Computed values

HSE run on orthorhombic AlAuMoTi [Pmmm], hafnium at the titanium position, 1/8 substitution finished: substitution energy = 0.3 eV